With r2SCAN ΔSCF on r2SCAN+rVV10 geometries, we obtain for a surface Ru atom (bonded to H, 6 Al and 4 Ru, and to C of the adsorbate; 0.1 Å above the adsorbate-free surface's top heavy atom) beside reacted SiMe3Cl (split into C2H6Si (on Ru), CH3 (on Ru) and Cl (on Al and Ru)) on bare RuAl(110) (coverage 1.00 per nm²) (remark: its lab check passed, but had no case like this; other products may be lower) a core-level Ru 3d5/2 binding-energy shift (relative to the substrate's own line) of 0.12 eV, an initial-state part of the Ru 3d5/2 shift (relative to the substrate's own line) of 0.21 eV and a final-state (screening) part of the Ru 3d5/2 shift (relative to the substrate's own line) of -0.09 eV.